Calculated properties

amorphous InGaZnO4, O atom (bonded to 1 In, 1 Ga and 1 Zn; 2.77 Å from the defect) at an O vacancy holding one H (charge -1; as H on metal; the missing O was bonded to 3 In and 1 Zn; nearest metals Zn at 1.6 Å, In at 1.9 Å, In at 2.4 Å, In at 2.4 Å and Ga at 3.5 Å) by HSE06 on r²SCAN geometries (remark: such values missed their lab check; a learned potential made the glass; metals trap two of the electrons, and in HSE06 such forms are almost never as stable as charge +1) → C_Q(¹⁷O) 5.42 MHz